Calculated properties

With ωB97M-V/C-PCM//B3LYP-D4, we obtain for the aqueous cleavage of the Si-O bond of Si(OH)3-OPO(OH)2 (a cluster model of phosphosilicate glass) by two HF (explicit solvation by 3 extra waters, 1 molar etchant in preassociated form, associative channel) (remark: this method missed its lab check) a Gibbs energy of the reactant complex relative to the separated reactants (25 °C) of -2.7 kJ/mol, a Gibbs energy of the first transition state relative to the separated reactants (Si-F forms and H transfer, 25 °C) of 34.5 kJ/mol, a Gibbs energy of the intermediate relative to the separated reactants (adduct, 25 °C) of -13.3 kJ/mol, a Gibbs energy of the second transition state relative to the separated reactants (Si-O breaks, 25 °C) of 12.0 kJ/mol and a Gibbs energy of the product complex relative to the separated reactants (25 °C) of -24.6 kJ/mol. Calculations on the reaction in water of the HF2⁻ anion with the silicon nitride model compound Si(NH2)3-NH2 to break the Si–N bond (1 extra explicit H2O, 1 M etchant, associative mechanism) with ωB97M-V/C-PCM//B3LYP-D4 (remark: this method missed its lab check; with so few waters the separated reactants lie too high, so the etchant seems too reactive) yield a Gibbs energy of the reactant complex relative to the separated reactants (25 °C) of 28.1 kJ/mol, a Gibbs energy of the first transition state relative to the separated reactants (Si-F forms, 25 °C) of 66.7 kJ/mol, a Gibbs energy of the intermediate relative to the separated reactants (adduct, 25 °C) of 2.7 kJ/mol, a Gibbs energy of the second transition state relative to the separated reactants (Si-N breaks, 25 °C) of 23.3 kJ/mol and a Gibbs energy of the product complex relative to the separated reactants (25 °C) of -34.7 kJ/mol. Calculations on the attack of HF2⁻, accompanied by NH4⁺, that cleaves the Ge–Si bond of Ge(OH)3-SiH3 (a molecular model of SiGe) in water (explicit solvation by 3 extra waters, 1 molar etchant in preassociated form, associative channel) with ωB97M-V/C-PCM//B3LYP-D4 (remark: this method missed its lab check) yield a Gibbs energy of the reactant complex relative to the separated reactants (25 °C) of 7.2 kJ/mol, a Gibbs energy of the first transition state relative to the separated reactants (Ge-F forms, 25 °C) of 34.9 kJ/mol, a Gibbs energy of the intermediate relative to the separated reactants (adduct, 25 °C) of 24.7 kJ/mol, a Gibbs energy of the second transition state relative to the separated reactants (Ge-Si breaks and 2 H transfers, 25 °C) of 166.7 kJ/mol and a Gibbs energy of the product complex relative to the separated reactants (25 °C) of 1.4 kJ/mol. Calculations on the aqueous cleavage of the Hf-O bond of Hf(OH)F2-OHf(OH)3 (a cluster model of HfO2) by HF2⁻ (3 further explicit waters, etchant at 1 mol/L, a path on which the metal first binds the new group) with r2SCAN-D4/SMD//B3LYP-D4 (remark: this method missed its lab check; includes the metal's uptake of water; the metal may hold too few waters; forms with a further bridge, which can be much lower, were left out) yield a Gibbs energy of the reactant complex relative to the separated reactants (25 °C) of -94.0 kJ/mol, a Gibbs energy of the first transition state relative to the separated reactants (Hf-F forms and H transfer, 25 °C) of -83.6 kJ/mol, a Gibbs energy of the first intermediate relative to the separated reactants (with the bond whole and a new group other than water on the metal, 25 °C) of -158.9 kJ/mol, a Gibbs energy of the second transition state relative to the separated reactants (Hf-F forms and H transfer, 25 °C) of -124.7 kJ/mol, a Gibbs energy of the second intermediate relative to the separated reactants (with the bond whole and a new group other than water on the metal, 25 °C) of -192.7 kJ/mol and a Gibbs energy of the third transition state relative to the separated reactants (Hf-O breaks, 25 °C) of -135.9 kJ/mol. Calculations on the Si–F bond-breaking reaction of Si(OH)3-F with water in the aqueous phase (no further explicit waters, etchant at 1 mol/L, associative path) with DLPNO-CCSD(T)/CBS//B3LYP-D4 plus ωB97M-V/SMD solvation (remark: this method missed its lab check) yield a Gibbs energy of the reactant complex relative to the separated reactants (25 °C) of 6.5 kJ/mol, a Gibbs energy of the intermediate relative to the separated reactants (adduct, 25 °C) of 42.4 kJ/mol, a Gibbs energy of the second transition state relative to the separated reactants (Si-F breaks and H transfer, 25 °C) of 142.2 kJ/mol and a Gibbs energy of the product complex relative to the separated reactants (25 °C) of 43.1 kJ/mol. Calculations on the reaction in water of the H2PO4⁻ anion with the silicon nitride model compound Si(NHSiH3)(OH)2-NHSiH3 to break the Si–N bond (3 additional explicit water molecules, 1 M etchant, associative mechanism) with ωB97M-V/C-PCM//B3LYP-D4 (remark: this method missed its lab check) yield a Gibbs energy of the reactant complex relative to the separated reactants (25 °C) of 5.3 kJ/mol, a Gibbs energy of the first transition state relative to the separated reactants (Si-O forms, 25 °C) of 57.7 kJ/mol, a Gibbs energy of the intermediate relative to the separated reactants (adduct, 25 °C) of -0.9 kJ/mol, a Gibbs energy of the second transition state relative to the separated reactants (Si-N breaks, 25 °C) of -0.3 kJ/mol and a Gibbs energy of the product complex relative to the separated reactants (25 °C) of -30.5 kJ/mol. Calculations on the aqueous cleavage of the Si-O bond of SiF3-OAl(OH)2(H2O) (a cluster model of a silicate of Al) by water (helped by H3PO4) (3 further explicit waters, etchant at 1 mol/L, associative path) with r2SCAN-D4/SMD//B3LYP-D4 (remark: this method missed its lab check; includes the metal's uptake of water; the metal may hold too few waters; forms with a further bridge, which can be much lower, were left out) yield a Gibbs energy of the reactant complex relative to the separated reactants (25 °C) of -48.9 kJ/mol, a Gibbs energy of the first transition state relative to the separated reactants (Si-O forms and H transfer, 25 °C) of -15.3 kJ/mol, a Gibbs energy of the first intermediate relative to the separated reactants (adduct, 25 °C) of -35.8 kJ/mol, a Gibbs energy of the second transition state relative to the separated reactants (Si-O forms and H transfer, 25 °C) of -1.2 kJ/mol, a Gibbs energy of the second intermediate relative to the separated reactants (adduct, 25 °C) of -36.7 kJ/mol and a Gibbs energy of the third intermediate relative to the separated reactants (adduct, 25 °C) of -33.9 kJ/mol. Calculations on rupture of the Si-O bond between SiF3 and OAl(OH)3 in the monoanionic Al silicate cluster by the OH⁻ anion in water (3 additional explicit water molecules, 1 M etchant, associative mechanism) with r2SCAN-D4/SMD//B3LYP-D4 (remark: this method missed its lab check; continuum solvation is poor at so high a charge; includes the metal's uptake of water; the metal may hold too few waters; forms with a further bridge, which can be much lower, were left out) yield a Gibbs energy of the reactant complex relative to the separated reactants (25 °C) of 12.2 kJ/mol, a Gibbs energy of the first intermediate relative to the separated reactants (adduct, 25 °C) of 28.9 kJ/mol, a Gibbs energy of the second intermediate relative to the separated reactants (adduct, 25 °C) of -41.0 kJ/mol, a Gibbs energy of the third transition state relative to the separated reactants (2 H transfers, 25 °C) of 10.9 kJ/mol, a Gibbs energy of the third intermediate relative to the separated reactants (adduct, 25 °C) of 1.7 kJ/mol and a Gibbs energy of the fourth transition state relative to the separated reactants (Si-O forms, 25 °C) of 25.5 kJ/mol. Calculations on Ge-Ge scission by NH2O⁻(aq) (Ge model cluster: GeH(OH)2-GeH3) (3 additional explicit water molecules, 1 M etchant, associative mechanism) with ωB97M-V/C-PCM//B3LYP-D4 (remark: this method missed its lab check) yield a Gibbs energy of the reactant complex relative to the separated reactants (25 °C) of -11.9 kJ/mol, a Gibbs energy of the first intermediate relative to the separated reactants (adduct, 25 °C) of -2.5 kJ/mol, a Gibbs energy of the second transition state relative to the separated reactants (Ge-Ge breaks, 25 °C) of 43.3 kJ/mol, a Gibbs energy of the second intermediate relative to the separated reactants (with the bond broken and a new group on the center, 25 °C) of 26.8 kJ/mol, a Gibbs energy of the third transition state relative to the separated reactants (H transfer, 25 °C) of 50.0 kJ/mol and a Gibbs energy of the product complex relative to the separated reactants (25 °C) of -5.4 kJ/mol. With LC-ωPBE-D3(BJ)/SMD//B3LYP-D4, we obtain for the cleavage of the Si–Si bond in the Si cluster model Si(SiH3)F2-SiH3 by aqueous HF2⁻ (6 additional explicit water molecules, 1 M etchant, associative mechanism) (remark: this method missed its lab check) a Gibbs energy of the reactant complex relative to the separated reactants (25 °C) of 22.7 kJ/mol, a Gibbs energy of the first transition state relative to the separated reactants (Si-F forms, 25 °C) of 26.2 kJ/mol, a Gibbs energy of the first intermediate relative to the separated reactants (adduct, 25 °C) of 2.7 kJ/mol, a Gibbs energy of the second transition state relative to the separated reactants (Si-F forms and H transfer, 25 °C) of 40.0 kJ/mol, a Gibbs energy of the second intermediate relative to the separated reactants (adduct, 25 °C) of 17.0 kJ/mol and a Gibbs energy of the third intermediate relative to the separated reactants (with the bond broken and a new group on the center, 25 °C) of 46.8 kJ/mol. Calculations on the Ge-Ge bond oxidation of Ge(GeH3)2(OH)-GeH3 (germanium cluster model) by H2O2 with HCl in aqueous solution (1 mol dm⁻³ preassociated etchant, 3 further water molecules treated explicitly, oxidation in one elementary step) with ωB97M-V/C-PCM//B3LYP-D4 (remark: this method missed its lab check) yield a Gibbs energy of the reactant complex relative to the separated reactants (25 °C) of 11.3 kJ/mol, a Gibbs energy of the transition state relative to the separated reactants (2 Ge-O bonds form, Ge-Ge breaks and O-O breaks, 25 °C) of 127.5 kJ/mol and a Gibbs energy of the product complex relative to the separated reactants (25 °C) of -351.0 kJ/mol. Calculations on the aqueous cleavage of the Ge-O bond of Ge(GeH3)3-OGeH3 (a cluster model of germanium's native oxide) by F⁻ (3 additional explicit water molecules, 1 M etchant, associative mechanism) with r2SCAN-D4/SMD//B3LYP-D4 (remark: this method missed its lab check) yield a Gibbs energy of the reactant complex relative to the separated reactants (25 °C) of 28.6 kJ/mol, a Gibbs energy of the intermediate relative to the separated reactants (adduct, 25 °C) of 41.6 kJ/mol and a Gibbs energy of the product complex relative to the separated reactants (25 °C) of 54.4 kJ/mol. With ωB97M-V/C-PCM//B3LYP-D4, we obtain for the attack of HF2⁻, accompanied by NH4⁺, that cleaves the Ta–O bond of TaO(OH)2-OTaO(OH)2 (a molecular model of Ta2O5) in water (3 additional explicit water molecules, 1 M preassociated etchant, incoming ligand binds to the metal first) (remark: this method missed its lab check; includes the metal's uptake of water; the metal may hold too few waters; forms with a further bridge, which can be much lower, were left out) a Gibbs energy of the reactant complex relative to the separated reactants (25 °C) of -108.9 kJ/mol, a Gibbs energy of the first intermediate relative to the separated reactants (with the bond whole and a new group other than water on the metal, 25 °C) of -187.8 kJ/mol, a Gibbs energy of the third transition state relative to the separated reactants (2 H transfers, 25 °C) of -157.1 kJ/mol, a Gibbs energy of the third intermediate relative to the separated reactants (with the bond whole and a new group other than water on the metal, 25 °C) of -190.8 kJ/mol and a Gibbs energy of the product complex relative to the separated reactants (25 °C) of -188.6 kJ/mol. Calculations on the wet-etch step in which H3PO4 in water breaks the Al-Sb bond of the AlSb cluster model AlCl2(H2O)-SbH2 (3 additional explicit H₂O, etchant at 1 mol L⁻¹, path starting with binding of the new group at the metal center) with LC-ωPBE-D3(BJ)/SMD//B3LYP-D4 (remark: this method missed its lab check; includes the metal's uptake of water; the metal may hold too few waters) yield a Gibbs energy of the reactant complex relative to the separated reactants (25 °C) of 2.8 kJ/mol, a Gibbs energy of the first transition state relative to the separated reactants (Al-O forms and H transfer, 25 °C) of 21.2 kJ/mol, a Gibbs energy of the intermediate relative to the separated reactants (with the bond whole and a new group other than water on the metal, 25 °C) of -31.8 kJ/mol, a Gibbs energy of the second transition state relative to the separated reactants (Al-Sb breaks and 2 H transfers, 25 °C) of 0.6 kJ/mol and a Gibbs energy of the product complex relative to the separated reactants (25 °C) of -109.4 kJ/mol. With ωB97M-V/C-PCM//B3LYP-D4, we obtain for the wet-etch step in which HF and H3O⁺ in water jointly break the Sn-O bond of the SnO cluster model Sn(OH)-OSnOH (3 additional explicit water molecules, 1 M preassociated etchant, incoming ligand binds to the metal first) (remark: this method missed its lab check; includes the metal's uptake of water; the metal may hold too few waters; forms with a further bridge, which can be much lower, were left out) a Gibbs energy of the reactant complex relative to the separated reactants (25 °C) of -142.1 kJ/mol, a Gibbs energy of the first transition state relative to the separated reactants (Sn-F forms, 25 °C) of -125.9 kJ/mol, a Gibbs energy of the intermediate relative to the separated reactants (with the bond whole and a new group other than water on the metal, 25 °C) of -176.3 kJ/mol and a Gibbs energy of the product complex relative to the separated reactants (25 °C) of -155.6 kJ/mol. Calculations on the aqueous cleavage of the Si-O bond of Si(CH3)2-O in the ring Si(CH3)2O(SiH2O) (a cluster model of a low-k organosilicate) by acid hydrolysis with H3O⁺ (3 additional explicit water molecules, 1 M etchant, associative mechanism) with PBE0-D3(BJ)/SMD//B3LYP-D4 (remark: this method missed its lab check; probably too high, as the hydronium must stay beside the bond) yield a Gibbs energy of the reactant complex relative to the separated reactants (25 °C) of 29.7 kJ/mol, a Gibbs energy of the first transition state relative to the separated reactants (Si-O forms, 25 °C) of 49.6 kJ/mol, a Gibbs energy of the intermediate relative to the separated reactants (adduct, 25 °C) of 47.5 kJ/mol, a Gibbs energy of the second transition state relative to the separated reactants (Si-O breaks and H transfer, 25 °C) of 46.6 kJ/mol and a Gibbs energy of the product complex relative to the separated reactants (25 °C) of -58.4 kJ/mol.